DFT results

Formula & Symmetry & Case & Theory & Result \\
\hline
YNiCoO$_{4}$ & P2$_{1}$/c & - & r²SCAN+U & E$_{form}$ -2.13 eV atom⁻¹ \\
BaLa$_{5}$Ga$_{3}$ & I4/mmm & - & DFT-r2SCAN & density 5.79 g/cc; energy above the lowest-energy combination of other phases 102 meV/atom; cohesive energy E$_{c}$ 3.75 eV atom⁻¹; total DOS at the Fermi energy 0.95 per eV per atom \\
CrRh3O6 & P21/c & - & DFT-HSE06 & magnetization M 0.00 μ_B/atom \\
Cs2LiYF6 & Fm-3m & - & DFT-r2SCAN & E$_{form}$ -3.59 eV atom⁻¹ \\
SrGa2Sn3 & Pnma & - & DFT-r2SCAN & density 5.81 g/cc; energy above the lowest-energy combination of other phases -11 meV/atom; cohesive energy E$_{c}$ 3.24 eV atom⁻¹ \\
YNbF$_{6}$ & P3 & - & DFT-r2SCAN & magnetization M 0.02 μ_B/atom \\
Cu$_{2}$In$_{2}$O$_{5}$ & P2$_{1}$2$_{1}$2 & start: r²SCAN & DFT (r²SCAN) & E$_{g}$ (r2SCAN starting point of G0W0) 1.05 eV \\
Y3Si & Pnma & - & DFT-r2SCAN & E$_{form}$ -0.50 eV atom⁻¹ \\
TaB6 & P-3m1 & - & DFT-r2SCAN & volume 8.0 Å^3/atom \\
NaCuHfS$_{3}$ & Cmcm & - & DFT-r2SCAN & magnetization M 0.00 μ_B/atom \\
Fe$_{2}$O(PO$_{4}$) & Pnma & - & r²SCAN+U & E$_{form}$ -2.08 eV atom⁻¹ \\
PtTiSF6 & C2 & - & r²SCAN+U+rVV10 & E$_{form}$ -2.52 eV atom⁻¹ \\